## wurtzite ZnS, 180° domain wall, (21-30) wall plane, IDB* structure, kink-kink separation 2.5 cells, kink-mediated wall motion using the existing kinks, ε_biax = +2% (⊥ polar axis)
r2SCAN+rVV10 results
remark: this method missed its lab check
expansion across the wall: 9 pm

## wurtzite MgTe, 180° domain wall, (21-30) wall plane, IDB* structure, kink-kink separation 2.5 cells, kink-mediated wall motion using the existing kinks
r2SCAN+rVV10 results
remark: this method missed its lab check
expansion across the wall: 9 pm

## wurtzite MgS, 180° domain wall, (31-40) wall plane, IDB* structure, kink-kink separation 3.5 cells, kink-mediated wall motion using the existing kinks, ε_biax = -3% (⊥ polar axis)
r2SCAN+rVV10 results
remark: this method missed its lab check
expansion across the wall: 9 pm

## the 180° domain wall on (31-40) in wurtzite CuBr, an IDB* with a kink every 3½ cells, whose step moves those kinks, at +3% biaxial strain across the polar axis
r2SCAN+rVV10 results
remark: this method missed its lab check
expansion across the wall: -4 pm

## wurtzite GaP, 180° domain wall, (11-20) wall plane, (11-20) armchair IDB, εxx = εyy = -3% with z ∥ c
r2SCAN+rVV10 results
remark: this method missed its lab check
expansion across the wall: 8 pm

## wurtzite AlN, 180° domain wall, (10-10) wall plane, IDB*, zigzag orientation, biaxial strain ε = +1% in the plane normal to [0001]
r2SCAN+rVV10 results
remark: this method missed its lab check
expansion across the wall: 3 pm

## wurtzite GaN, 180° domain wall, (21-30) wall plane, IDB* structure, kink-kink separation 2.5 cells, kink-mediated wall motion using the existing kinks
r2SCAN+rVV10 results
remark: this method missed its lab check
expansion across the wall: 5 pm

## the 180° domain wall on (21-30) in wurtzite ZnSe, an IDB* with a kink every 2½ cells, whose step moves those kinks
r2SCAN+rVV10 results
remark: this method missed its lab check
expansion across the wall: 9 pm

## wurtzite CdSe, 180° domain wall, (11-20) wall plane, (11-20) armchair IDB, εxx = εyy = -3% with z ∥ c
r2SCAN+rVV10 results
remark: this method missed its lab check
expansion across the wall: 15 pm

## the 180° domain wall on (10-10) in wurtzite ZnO, the zigzag inversion boundary IDB*, at +1% biaxial strain across the polar axis
r2SCAN+rVV10 results
remark: this method missed its lab check
expansion across the wall: 6 pm

## the 180° domain wall on (31-40) in wurtzite BN, an IDB* with a kink every 3½ cells, whose step moves those kinks, at +4% biaxial strain across the polar axis
r2SCAN+rVV10 results
remark: this method missed its lab check
expansion across the wall: 4 pm

## wurtzite SiC, 180° domain wall, (21-30) wall plane, IDB* structure, kink-kink separation 2.5 cells, kink-mediated wall motion using the existing kinks, ε_biax = +4% (⊥ polar axis)
r2SCAN+rVV10 results
remark: this method missed its lab check
expansion across the wall: 4 pm

## wurtzite CuI, 180° domain wall, (11-20) wall plane, (11-20) armchair IDB, εxx = εyy = +3% with z ∥ c
r2SCAN+rVV10 results
remark: this method missed its lab check
expansion across the wall: -6 pm